Calculated properties

| formula | symmetry | case | functional | heat of solution of C on N's site [eV] | heat of solution of C on N's site at saturation [eV] | change of volume by one atom of C on N's site [Å³] |
|---|---|---|---|---|---|---|
| ScHf3N4 | Pm-3m | dilute C solute | DFT-r2SCAN | -2.27 | -0.15 | 2.2 |
| Ti2PtN | Cmcm | C at infinite dilution | DFT-r2SCAN | -0.95 | 0.32 | 1.8 |
| eta-Ta2N3 | - | C at infinite dilution | DFT-r2SCAN | 1.30 | 1.30 | 1.3 |